Relaxed structures from a DFT study of the reaction MeOH → OMe* + H* (dissociative adsorption) on bare rutile TiO2(110)

They can include metastable forms and reference structures, such as a clean host or a free molecule. Learned potentials proposed many of the starting structures, and made any amorphous part.

A slab (CH16O79Ti36), relaxed in r2SCAN+rVV10 with the first 54 atoms held:
132
Lattice="10.9719 0 0 3.3121 10.4601 0 0 0 25" pbc="T T F"
H 0.693 0.504 6
H 3.074 2.247 6
H 5.455 3.991 6
H 7.835 5.734 6
H 10.216 7.477 6
H 12.597 9.221 6
H 6.201 1.511 6.433
O 2.484 1.582 6.391
O 4.865 3.325 6.391
H 8.581 3.255 6.433
H 10.962 4.998 6.433
O 7.245 5.068 6.391
H 2.371 6.741 6.433
O 9.626 6.812 6.391
H 4.751 8.485 6.433
O 12.007 8.555 6.391
H 7.132 10.228 6.433
O 3.415 10.299 6.391
O 6.676 0.872 7.001
O 9.057 2.615 7.001
O 11.438 4.358 7.001
O 2.846 6.102 7.001
O 5.227 7.845 7.001
O 7.608 9.588 7.001
Ti 0 0 8.27
Ti 5.486 0 8.27
O 9.032 0.152 8.27
O 4.321 1.591 8.27
Ti 2.381 1.743 8.27
Ti 7.867 1.743 8.27
O 11.413 1.895 8.27
O 6.701 3.335 8.27
Ti 4.761 3.487 8.27
Ti 10.247 3.487 8.27
O 2.821 3.639 8.27
O 9.082 5.078 8.27
Ti 1.656 5.23 8.27
Ti 7.142 5.23 8.27
O 5.202 5.382 8.27
O 11.463 6.821 8.27
Ti 4.037 6.973 8.27
Ti 9.523 6.973 8.27
O 7.583 7.125 8.27
O 2.871 8.565 8.27
Ti 6.417 8.717 8.27
Ti 11.903 8.717 8.27
O 9.963 8.869 8.27
O 5.252 10.308 8.27
O 6.676 0.872 9.538
O 9.057 2.615 9.538
O 11.438 4.358 9.538
O 2.846 6.102 9.538
O 5.227 7.845 9.538
O 7.608 9.588 9.538
O 2.403 1.725 10.301
O 4.798 3.478 10.307
O 7.164 5.213 10.316
O 9.536 6.946 10.304
O 11.931 8.702 10.3
O 3.337 10.442 10.308
Ti 3.628 2.586 11.44
Ti 10.74 7.796 11.436
O 8.644 0.686 11.536
Ti 1.239 0.83 11.467
O 11.029 2.433 11.535
O 2.436 4.181 11.535
Ti 6.018 4.332 11.514
Ti 8.355 6.039 11.509
O 7.192 7.668 11.549
O 9.575 9.41 11.533
Ti 13.134 9.545 11.468
O 4.742 1.026 11.566
O 7.124 2.767 11.578
O 9.507 4.511 11.579
O 4.811 5.925 11.556
O 11.882 6.256 11.565
O 3.292 8.001 11.567
O 5.675 9.746 11.567
Ti 6.71 0.834 11.671
Ti 9.098 2.571 11.678
Ti 11.477 4.319 11.672
Ti 2.879 6.066 11.681
Ti 5.262 7.805 11.684
Ti 7.643 9.549 11.679
O 2.391 1.74 12.842
O 4.751 3.48 12.832
O 9.537 7 12.823
O 11.916 8.714 12.841
O 3.326 10.455 12.847
O 7.156 5.228 12.866
O 6.714 0.824 13.525
O 9.111 2.548 13.519
O 11.491 4.309 13.523
O 2.868 6.074 13.532
O 5.252 7.826 13.533
O 7.641 9.555 13.532
Ti 2.4 1.731 14.633
Ti 4.782 3.46 14.622
Ti 9.55 6.95 14.611
Ti 11.921 8.7 14.631
Ti 3.337 10.439 14.64
O 9.14 5.107 14.811
Ti 7.157 5.208 14.763
O 4.306 1.602 14.943
O 6.672 3.31 14.851
O 5.241 5.312 14.946
O 11.462 6.845 14.945
O 9.091 0.1 14.993
Ti 7.883 1.702 14.981
O 11.454 1.83 14.993
Ti 10.284 3.471 14.977
O 2.863 3.571 14.981
Ti 1.685 5.209 15.008
Ti 4.056 6.957 15.011
O 7.65 7.06 14.984
O 2.867 8.586 14.961
Ti 6.436 8.701 15.007
O 10.028 8.817 14.978
O 5.245 10.326 14.961
Ti 8.819 10.429 15.009
O 6.694 0.87 16.068
O 8.998 2.705 16.073
O 11.435 4.355 16.069
O 2.868 6.082 16.078
O 5.262 7.809 16.079
O 7.631 9.563 16.08
H 7.961 3.985 16.832
O 7.434 4.821 16.863
H 9.13 5.891 17.451
C 8.086 5.749 17.747
H 7.541 6.688 17.691
H 8.052 5.356 18.763

A slab (CH16O79Ti36), relaxed in r2SCAN+rVV10 with the first 54 atoms held:
132
Lattice="10.9719 0 0 3.3121 10.4601 0 0 0 25" pbc="T T F"
H 0.693 0.504 6
H 3.074 2.247 6
H 5.455 3.991 6
H 7.835 5.734 6
H 10.216 7.477 6
H 12.597 9.221 6
H 6.201 1.511 6.433
O 2.484 1.582 6.391
O 4.865 3.325 6.391
H 8.581 3.255 6.433
H 10.962 4.998 6.433
O 7.245 5.068 6.391
H 2.371 6.741 6.433
O 9.626 6.812 6.391
H 4.751 8.485 6.433
O 12.007 8.555 6.391
H 7.132 10.228 6.433
O 3.415 10.298 6.391
O 6.676 0.872 7.001
O 9.057 2.615 7.001
O 11.438 4.358 7.001
O 2.846 6.102 7.001
O 5.227 7.845 7.001
O 7.608 9.588 7.001
Ti 0 0 8.27
Ti 5.486 0 8.27
O 9.032 0.152 8.27
O 4.321 1.591 8.27
Ti 2.381 1.743 8.27
Ti 7.867 1.743 8.27
O 11.413 1.895 8.27
O 6.701 3.335 8.27
Ti 4.761 3.487 8.27
Ti 10.247 3.487 8.27
O 2.822 3.639 8.27
O 9.082 5.078 8.27
Ti 1.656 5.23 8.27
Ti 7.142 5.23 8.27
O 5.202 5.382 8.27
O 11.463 6.821 8.27
Ti 4.037 6.973 8.27
Ti 9.523 6.973 8.27
O 7.583 7.125 8.27
O 2.871 8.565 8.27
Ti 6.417 8.717 8.27
Ti 11.903 8.717 8.27
O 9.964 8.869 8.27
O 5.252 10.308 8.27
O 6.676 0.872 9.538
O 9.057 2.615 9.538
O 11.438 4.358 9.538
O 2.846 6.102 9.538
O 5.227 7.845 9.538
O 7.608 9.588 9.538
O 2.402 1.723 10.3
O 4.799 3.476 10.304
O 7.168 5.214 10.316
O 9.536 6.945 10.308
O 11.93 8.7 10.302
O 3.338 10.441 10.308
Ti 3.624 2.59 11.437
Ti 10.737 7.8 11.441
O 8.646 0.686 11.535
Ti 1.232 0.838 11.467
O 11.031 2.432 11.536
O 2.435 4.178 11.533
Ti 6.018 4.335 11.51
O 4.814 5.924 11.549
Ti 8.351 6.047 11.514
O 9.574 9.405 11.535
Ti 13.132 9.546 11.468
O 4.745 1.027 11.565
O 7.124 2.764 11.579
O 9.507 4.51 11.578
O 11.886 6.255 11.566
O 7.195 7.668 11.556
O 3.291 7.999 11.568
O 5.674 9.744 11.567
Ti 6.71 0.834 11.672
Ti 9.096 2.574 11.679
Ti 11.471 4.328 11.672
Ti 2.881 6.065 11.679
Ti 5.261 7.811 11.685
Ti 7.639 9.557 11.681
O 2.394 1.738 12.842
O 4.746 3.49 12.824
O 9.546 6.988 12.833
O 11.917 8.714 12.843
O 3.327 10.453 12.848
O 7.154 5.224 12.866
O 6.716 0.815 13.523
O 9.114 2.552 13.52
O 11.481 4.317 13.525
O 2.877 6.068 13.533
O 5.247 7.824 13.533
O 7.637 9.568 13.532
Ti 2.405 1.73 14.631
Ti 4.787 3.463 14.611
Ti 9.554 6.954 14.623
Ti 11.922 8.703 14.633
Ti 3.337 10.439 14.64
O 6.668 3.297 14.815
Ti 7.171 5.218 14.763
O 4.311 1.608 14.946
O 9.125 5.106 14.853
O 11.469 6.847 14.945
O 7.65 7.075 14.945
O 9.093 0.101 14.992
Ti 7.883 1.713 14.979
O 11.457 1.832 14.992
Ti 10.294 3.468 14.982
O 2.863 3.57 14.977
Ti 1.691 5.21 15.009
O 5.256 5.307 14.983
Ti 4.059 6.96 15.007
O 2.869 8.585 14.962
Ti 6.441 8.703 15.011
O 10.027 8.817 14.98
O 5.245 10.326 14.962
Ti 8.822 10.434 15.007
O 6.693 0.88 16.07
O 9.002 2.705 16.074
O 11.447 4.348 16.069
O 2.876 6.08 16.08
O 5.263 7.808 16.079
O 7.632 9.57 16.078
H 8.09 4.087 16.84
O 7.454 4.842 16.866
H 5.914 3.559 17.458
H 5.645 5.317 17.691
C 6.371 4.511 17.751
H 6.755 4.425 18.767

A slab (CH16O79Ti36), relaxed in r2SCAN+rVV10 with the first 54 atoms held:
132
Lattice="10.9719 0 0 3.3121 10.4601 0 0 0 25" pbc="T T F"
H 0.693 0.504 6
H 3.074 2.247 6
H 5.455 3.991 6
H 7.835 5.734 6
H 10.216 7.477 6
H 12.597 9.221 6
H 6.201 1.511 6.433
O 2.484 1.582 6.391
O 4.865 3.325 6.391
H 8.581 3.255 6.433
H 10.962 4.998 6.433
O 7.245 5.068 6.391
H 2.371 6.741 6.433
O 9.626 6.812 6.391
H 4.751 8.485 6.433
O 12.007 8.555 6.391
H 7.132 10.228 6.433
O 3.415 10.299 6.391
O 6.676 0.872 7.001
O 9.057 2.615 7.001
O 11.438 4.358 7.001
O 2.846 6.102 7.001
O 5.227 7.845 7.001
O 7.608 9.588 7.001
Ti 0 0 8.27
Ti 5.486 0 8.27
O 9.032 0.152 8.27
O 4.321 1.591 8.27
Ti 2.381 1.743 8.27
Ti 7.867 1.743 8.27
O 11.413 1.895 8.27
O 6.701 3.335 8.27
Ti 4.761 3.487 8.27
Ti 10.247 3.487 8.27
O 2.821 3.639 8.27
O 9.082 5.078 8.27
Ti 1.656 5.23 8.27
Ti 7.142 5.23 8.27
O 5.202 5.382 8.27
O 11.463 6.821 8.27
Ti 4.037 6.973 8.27
Ti 9.523 6.973 8.27
O 7.583 7.125 8.27
O 2.871 8.565 8.27
Ti 6.417 8.717 8.27
Ti 11.903 8.717 8.27
O 9.963 8.869 8.27
O 5.252 10.308 8.27
O 6.676 0.872 9.538
O 9.057 2.615 9.538
O 11.438 4.358 9.538
O 2.846 6.102 9.538
O 5.227 7.845 9.538
O 7.608 9.588 9.538
O 2.402 1.728 10.295
O 4.797 3.486 10.299
O 7.16 5.219 10.314
O 9.53 6.951 10.296
O 11.928 8.704 10.294
O 3.335 10.445 10.306
Ti 3.626 2.637 11.414
Ti 10.696 7.809 11.412
O 8.639 0.688 11.534
Ti 1.224 0.862 11.466
O 11.03 2.438 11.534
O 2.428 4.184 11.535
O 9.573 9.418 11.534
Ti 13.11 9.567 11.467
Ti 6.685 0.861 11.603
O 4.749 1.029 11.553
O 7.124 2.757 11.569
Ti 6.036 4.386 11.579
Ti 11.45 4.351 11.602
O 9.518 4.509 11.568
O 4.799 5.933 11.564
Ti 8.294 6.046 11.568
O 11.879 6.25 11.553
O 7.189 7.683 11.559
O 3.289 8.001 11.564
O 5.673 9.748 11.564
Ti 9.081 2.589 11.692
Ti 2.864 6.088 11.679
Ti 5.244 7.828 11.678
Ti 7.623 9.574 11.675
O 2.395 1.736 12.837
O 4.754 3.472 12.827
O 7.162 5.225 12.846
O 9.549 6.992 12.818
O 11.919 8.709 12.835
O 3.324 10.457 12.842
O 6.707 0.844 13.521
O 9.101 2.562 13.526
O 11.47 4.323 13.519
O 2.848 6.085 13.538
O 5.236 7.842 13.537
O 7.634 9.586 13.536
Ti 2.407 1.728 14.622
Ti 4.776 3.484 14.618
Ti 9.528 6.963 14.606
Ti 11.922 8.693 14.621
Ti 3.322 10.459 14.635
Ti 7.791 1.647 14.886
O 6.666 3.305 14.904
Ti 10.364 3.541 14.881
O 9.14 5.11 14.869
O 5.203 5.308 14.936
O 11.462 6.852 14.948
O 7.658 7.1 14.935
O 9.075 0.116 14.965
O 4.298 1.604 14.951
O 11.442 1.849 14.966
O 2.858 3.582 14.966
Ti 1.71 5.244 15.007
Ti 4.066 6.963 15.006
O 2.863 8.598 14.966
Ti 6.422 8.693 14.996
O 10.017 8.824 14.963
O 5.233 10.333 14.964
Ti 8.776 10.414 15.008
Ti 7.17 5.192 15.084
O 6.692 0.863 16.057
O 9.036 2.653 16.116
O 11.444 4.352 16.056
O 2.865 6.101 16.089
O 5.266 7.805 16.081
O 7.614 9.563 16.088
H 8.611 3.194 16.795
O 7.337 5.174 16.871
H 9.138 5.885 17.577
H 7.759 7.027 17.664
C 8.059 5.98 17.771
H 7.858 5.65 18.792

A slab (CH16O79Ti36), relaxed in r2SCAN+rVV10 with the first 54 atoms held:
132
Lattice="10.9719 0 0 3.3121 10.4601 0 0 0 25" pbc="T T F"
H 0.693 0.504 6
H 3.074 2.247 6
H 5.455 3.991 6
H 7.835 5.734 6
H 10.216 7.477 6
H 12.597 9.221 6
H 6.201 1.511 6.433
O 2.484 1.582 6.391
O 4.865 3.325 6.391
H 8.581 3.255 6.433
H 10.962 4.998 6.433
O 7.245 5.068 6.391
H 2.371 6.741 6.433
O 9.626 6.812 6.391
H 4.751 8.485 6.433
O 12.007 8.555 6.391
H 7.132 10.228 6.433
O 3.415 10.298 6.391
O 6.676 0.872 7.001
O 9.057 2.615 7.001
O 11.438 4.358 7.001
O 2.846 6.102 7.001
O 5.227 7.845 7.001
O 7.608 9.588 7.001
Ti 0 0 8.27
Ti 5.486 0 8.27
O 9.032 0.152 8.27
O 4.321 1.591 8.27
Ti 2.381 1.743 8.27
Ti 7.867 1.743 8.27
O 11.413 1.895 8.27
O 6.701 3.335 8.27
Ti 4.761 3.487 8.27
Ti 10.247 3.487 8.27
O 2.822 3.639 8.27
O 9.082 5.078 8.27
Ti 1.656 5.23 8.27
Ti 7.142 5.23 8.27
O 5.202 5.382 8.27
O 11.463 6.821 8.27
Ti 4.037 6.973 8.27
Ti 9.523 6.973 8.27
O 7.583 7.125 8.27
O 2.871 8.565 8.27
Ti 6.417 8.717 8.27
Ti 11.903 8.717 8.27
O 9.964 8.869 8.27
O 5.252 10.308 8.27
O 6.676 0.872 9.538
O 9.057 2.615 9.538
O 11.438 4.358 9.538
O 2.846 6.102 9.538
O 5.227 7.845 9.538
O 7.608 9.588 9.538
O 2.401 1.727 10.294
O 4.796 3.485 10.296
O 7.163 5.222 10.315
O 9.528 6.951 10.299
O 11.926 8.703 10.295
O 3.335 10.444 10.306
Ti 3.623 2.638 11.412
Ti 10.691 7.813 11.413
O 8.64 0.689 11.533
Ti 1.215 0.872 11.466
O 11.031 2.439 11.534
O 2.426 4.184 11.534
O 9.572 9.417 11.536
Ti 13.103 9.573 11.467
Ti 6.685 0.864 11.602
O 4.75 1.03 11.552
O 7.123 2.756 11.567
Ti 6.028 4.395 11.567
Ti 11.45 4.358 11.602
O 9.517 4.509 11.568
O 4.8 5.933 11.559
Ti 8.288 6.052 11.58
O 11.88 6.251 11.551
O 7.19 7.683 11.564
O 3.289 8.001 11.564
O 5.674 9.748 11.563
Ti 9.075 2.599 11.692
Ti 2.865 6.092 11.675
Ti 5.241 7.839 11.676
Ti 7.62 9.579 11.679
O 2.397 1.736 12.835
O 4.751 3.476 12.817
O 7.155 5.22 12.846
O 9.554 6.985 12.827
O 11.92 8.711 12.836
O 3.324 10.458 12.842
O 6.711 0.84 13.52
O 9.103 2.567 13.526
O 11.464 4.329 13.52
O 2.85 6.085 13.535
O 5.237 7.845 13.536
O 7.633 9.591 13.538
Ti 0.012 0 14.635
Ti 2.411 1.728 14.621
Ti 4.782 3.487 14.606
Ti 9.534 6.968 14.618
Ti 11.924 8.698 14.622
O 4.303 1.61 14.949
Ti 7.791 1.657 14.881
O 6.665 3.3 14.872
Ti 10.373 3.539 14.886
O 9.132 5.112 14.906
O 5.214 5.312 14.931
O 7.665 7.112 14.931
O 9.079 0.119 14.966
O 11.446 1.852 14.965
O 2.86 3.583 14.962
Ti 1.717 5.246 15.008
O 11.469 6.856 14.952
Ti 4.07 6.97 14.994
O 2.865 8.6 14.964
Ti 6.43 8.694 15.005
O 10.018 8.826 14.965
O 5.234 10.336 14.966
Ti 8.78 10.42 15.008
Ti 7.181 5.204 15.082
O 6.692 0.873 16.057
O 9.039 2.655 16.117
O 11.453 4.35 16.056
O 2.88 6.097 16.087
O 5.265 7.803 16.08
O 7.614 9.576 16.089
H 8.651 3.221 16.797
O 7.142 5.049 16.869
H 5.931 3.542 17.582
H 5.24 5.195 17.646
C 6.153 4.603 17.767
H 6.52 4.711 18.789
